Calculations on a neutral vacant silicon site (next to 1 C) in GeSiCSn in P3m1 (relative to the pure elements, supercell of 32 atoms) with PBEsol (remark: doubtful) yield a defect formation energy of 2.68 eV. With optB88-vdW, we obtain for a neutral vacant hafnium site (6-fold site) in Ba2Hf7O16 in R-3 (relative to the pure elements, supercell of 25 atoms) (remark: doubtful: it includes the strain energy of another functional's geometry) a defect formation energy of 18.77 eV. With PBE, we obtain for a neutral S vacancy in La2O2S in C2/m (under +1.2% of biaxial strain in the (10-10) plane, 30-atom cell, from the pure elements) (remark: doubtful: it includes the strain energy of another functional's geometry) a defect formation energy of 4.70 eV. Calculations on a neutral Zr vacancy (site 1 of 2) in Ba4Zr3SnO12 in P4/mmm (40-atom cell, from the pure elements) with LDA (remark: doubtful: it includes the strain energy of another functional's geometry) yield a defect formation energy of 17.44 eV. With r²SCAN+D3(BJ), we obtain for neutral antisite silver on the sulfur sublattice (next to 1 Ag and 3 Al) in AgAl5S8 in F-43m (relative to the pure elements, supercell of 28 atoms) (remark: doubtful: it includes the strain energy of another functional's geometry) a defect formation energy of 4.78 eV. Calculations on a neutral vacant cadmium site (next to 1 Se and 3 Te) in ordered CdSe0.5Te0.5 in R3m (relative to the pure elements, supercell of 28 atoms) with PET-OMat-S+D3(BJ) (machine-learned potential) yield a defect formation energy of 2.22 eV. Calculations on a neutral vacant cerium site in CeCo2Si2 in I4/mmm (relative to the pure elements, supercell of 25 atoms) with PBEsol yield a defect formation energy of 4.31 eV. Calculations on the neutral tungsten self-interstitial in TaWS3Te in P3m1 (relative to the pure elements, supercell of 24 atoms) with rev-vdW-DF2 yield a defect formation energy of 0.97 eV. Calculations on a neutral vacant oxygen site (site 2 of 3) in β-Mg2P2O7 (relative to the pure elements, supercell of 33 atoms) with PBEsol (remark: doubtful) yield a defect formation energy of 3.92 eV. With LDA, we obtain for a neutral P-on-As antisite (next to 4 Al) in InAl2As2P in P3m1 (54-atom cell, from the pure elements) (remark: doubtful: it includes the strain energy of another functional's geometry) a defect formation energy of -0.13 eV. Calculations on neutral antisite yttrium on the scandium sublattice (site 2 of 3) in YSc2N3 in P4/mmm (relative to the pure elements, supercell of 48 atoms) with PBE (remark: doubtful: it includes the strain energy of another functional's geometry) yield a defect formation energy of 0.66 eV. Calculations on a neutral vacant zirconium site (site 3 of 3) in Zr4CN3 in P4/mmm (in-plane strain: +2.4% biaxial, plane: (001), cell size: 32 atoms, μi = μi(pure element)) with PBEsol (remark: doubtful) yield a defect formation energy of 5.24 eV. Calculations on neutral oxygen in an interstitial position in AlN (36-atom supercell, N-rich conditions) with PBE (remark: doubtful: it includes the strain energy of another functional's geometry) yield a defect formation energy of 1.76 eV. With r²SCAN+rVV10, we obtain for neutral copper in an interstitial position in ordered BaZr0.5Ti0.5O3 in Cm (relative to the pure elements, supercell of 30 atoms) a defect formation energy of 4.88 eV. Calculations on a neutral V-on-Hf antisite in Hf2TiVO8 in P2/m (24-atom cell, from the pure elements) with LDA (remark: doubtful: it includes the strain energy of another functional's geometry) yield a defect formation energy of 3.78 eV. With rVV10, we obtain for a neutral Se vacancy (site 2 of 4) in VCrP2Se8 in P1 (36-atom cell, from the pure elements) (remark: doubtful: it relaxed to a cell whose proportions differ from the given one's by over 8%) a defect formation energy of 1.38 eV. Calculations on neutral antisite hafnium on the zirconium sublattice in ordered Hf0.5Zr0.5O2 in Pmmn (relative to the pure elements, supercell of 48 atoms) with PBE (remark: doubtful) yield a defect formation energy of -0.07 eV. With RPBE, we obtain for a neutral vacant oxygen site (2-fold site) in beta-Mn2V2O7 in C2/m (relative to the pure elements, supercell of 33 atoms) (remark: not the ground state; doubtful: it includes the strain energy of another functional's geometry) a defect formation energy of 3.94 eV. With SevenNet-l3i5 (machine-learned potential), we obtain for a neutral As vacancy (site 2 of 5) in Ga6PAs5 in P3m1 (36-atom cell, from the pure elements) a defect formation energy of 2.48 eV. With PBEsol, we obtain for a neutral vacant oxygen site (next to 1 Ge) in ordered HfGe0.5Si0.5O4 in I-4m2 (relative to the pure elements, supercell of 36 atoms) a defect formation energy of 3.77 eV. With PBE, we obtain for a neutral O vacancy (site 3 of 4) in Li4SiO4 in P-1 (54-atom cell, from the pure elements) a defect formation energy of 5.96 eV. Calculations on a neutral O vacancy (site 8 of 8) in MgZnO2 in Cm (32-atom cell, from the pure elements) with PBE yield a defect formation energy of 4.19 eV. With SCAN, we obtain for neutral antisite indium on the aluminum sublattice (site 1 of 2) in ScInAl2O6 in R3 (relative to the pure elements, supercell of 40 atoms) (remark: doubtful: it includes the strain energy of another functional's geometry) a defect formation energy of 4.48 eV. Calculations on a neutral vacant aluminum site (site 2 of 2) in Al3Sn in I4/mmm (32-atom supercell, Al-rich conditions) with PBEsol yield a defect formation energy of 0.19 eV. With r2SCAN, we obtain for neutral antisite carbon on the niobium sublattice in TaNb2C3 in I4/mmm (relative to the pure elements, supercell of 30 atoms) a defect formation energy of 7.62 eV. Calculations on a neutral vacant germanium site in Si2CGe in R3m (relative to the pure elements, supercell of 28 atoms) with PBEsol (remark: doubtful: it includes the strain energy of another functional's geometry) yield a defect formation energy of -2.38 eV. With r2SCAN, we obtain for a neutral Ti-on-Si antisite (site 2 of 2) in TiSiC2 in P3m1 (under -1.5% of biaxial strain in the (0001) plane (on the ordered crystal's own axes), 32-atom cell, from the pure elements) (remark: doubtful: it includes the strain energy of another functional's geometry) a defect formation energy of 0.39 eV. With r2SCAN, we obtain for neutral antisite gallium on the aluminum sublattice (site 1 of 3) in ordered Ga0.5Al1.5BN3 in Cm (relative to the pure elements, supercell of 36 atoms) (remark: doubtful: it includes the strain energy of another functional's geometry) a defect formation energy of 2.00 eV. With RPBE, we obtain for the neutral silver self-interstitial in B1 AgCl (32-atom supercell, Ag-rich conditions) a defect formation energy of 1.72 eV. With PBEsol, we obtain for a neutral vacant silicon site (site 2 of 10) in SnGeSi10 in Cm (relative to the pure elements, supercell of 36 atoms) a defect formation energy of 1.45 eV. Calculations on a neutral vacant molybdenum site in TiMoC2 in R-3m (relative to the pure elements, supercell of 28 atoms) with PET-OMat-S (machine-learned potential) yield a defect formation energy of 3.74 eV. With LDA, we obtain for neutral antisite arsenic on the antimony sublattice in ordered AlSb0.75As0.25 in P-43m (relative to the pure elements, supercell of 32 atoms) (remark: doubtful: it includes the strain energy of another functional's geometry) a defect formation energy of -0.37 eV.